First-principles data

1. RbBa2O6At (R-3): GGA-PBEsol θD from elastic constants 197.1 K